{"formula": "Mg3Cd3S4Se2", "sg": "P3m1", "case": "(0001) plane strained biaxially by -3%", "xc": "HSE06", "electron effective mass [mₑ]": 0.21}